Simulation summary

- Ac2HfN2Se2 [I4/mmm], on the lattice of Ac2HfN2S2: r2SCAN calculated smallest direct gap 1.436 eV
- NaAu₃HfTe₄ [P4̄3m, no. 215], +3.6% isotropic strain within the (001) plane: r2SCAN mean electron effective mass 0.13 electron masses